{"compound": "SnS2", "system": "two-dimensional crystal, bilayer, one layer rotated by 180°, S directly above Sn", "method": "HSEsol", "calculated smallest direct gap [eV]": 2.429}
{"compound": "NaAgO", "space_group": "P4/nmm", "system": "SL with (m, n) = (1, 1)", "method": "DFT (PBEsol)", "energy of formation [eV per atom]": -0.51}
{"compound": "Co3N", "space_group": "P6322", "method": "SCAN", "net moment [μB per atom]": 0.89}
{"compound": "CaCl2-type CaBr2", "space_group": "Pnnm", "method": "DFT (LDA)", "mean electron mass [electron masses]": 0.73}
{"compound": "BaNiPdAs2", "space_group": "P21/m", "system": "SL with (m, n) = (1, 1)", "method": "DFT (PBEsol)", "mean distance from Ni to its 4 nearest neighbours [Å]": 2.360, "mean distance from Pd to its 4 nearest neighbours [Å]": 2.498}
{"compound": "SnGe3TeSe2S", "space_group": "Pm", "system": "SL with (m, n) = (1, 1)", "method": "PBEsol0", "calculated band gap [eV]": 1.72}
{"compound": "BaSrHfSnO6", "space_group": "F-43m", "system": "SL with (m, n) = (1, 1)", "method": "MS2", "remark": "doubtful", "hole mass (harmonic mean over directions) [m_e]": 1.187}
{"compound": "GaTe", "system": "sheet, two layers, turned 180°, Te over Ga", "method": "PBE+D3", "ionization potential [eV]": 4.93}
{"compound": "CoPd", "space_group": "P-6m2", "system": "SL with (m, n) = (1, 1)", "method": "DFT (PBEsol)", "remark": "doubtful", "density of states within about 0.4 eV of the Fermi level [states/eV per atom]": 1.096, "spin polarisation near the Fermi level [%]": -71.61}
{"compound": "MoReS2TeSe", "space_group": "Pm", "system": "SL with (m, n) = (1, 1)", "method": "PBE+D3(BJ)", "energy of formation [eV per atom]": -0.45}
{"compound": "Ba2Cd2BiAsF2", "space_group": "P4mm", "system": "SL with (m, n) = (1, 1)", "method": "PET-MAD-S 1.6 (machine-learned potential)", "elastic Debye temperature [K]": 204.7}
{"compound": "SiC3", "space_group": "P-4m2", "method": "DFT (r2SCAN)", "energy of formation [eV per atom]": 0.41}
{"compound": "MoWGe2Si2", "space_group": "Amm2", "system": "SL with (m, n) = (1, 1)", "method": "PBE+SOC", "density of states within about 0.4 eV of the Fermi level [states/eV per atom]": 0.187}
{"compound": "CrSe2", "system": "sheet, two layers, turned 180°, Se over Se", "method": "PW91", "density of states within about 0.2 eV of the Fermi level [states/eV per atom]": 0.775, "spin polarisation near the Fermi level [%]": 80.18, "largest spin moment on one atom [μB]": 2.444}
{"compound": "In3NAs2", "space_group": "Imm2", "method": "SevenNet-l3i5 (machine-learned potential)", "volume [Å³ per atom]": 23.8}
{"compound": "HfTiNb2N4", "space_group": "P2/m", "method": "RPBE", "remark": "doubtful: it includes the strain energy of another functional's geometry", "energy of formation [eV per atom]": -1.16}